First-principles data

P4Te3 (R-3m, no. 166), 1.5 GPa by r2SCAN+D3(BJ) → minimum optical phonon frequency ω_min at the Γ point (imaginary modes negative) 61.49 1/cm
Na2LaBiTeS3 (Pm), -0.5% uniaxial strain along [001] by r2SCAN meta-GGA → minimum optical phonon frequency ω_min at the Γ point (imaginary modes negative) 48.86 1/cm, average high-frequency dielectric constant 6.708, n∞ (orientational average) 2.590
Ga5N2As3 (Imm2) by r2SCAN meta-GGA → minimum optical phonon frequency ω_min at the Γ point (imaginary modes negative) 73.15 1/cm
In2Ga2AsP3 (R3m, no. 160) by GGA-PBEsol → minimum optical phonon frequency ω_min at the Γ point (imaginary modes negative) 40.30 1/cm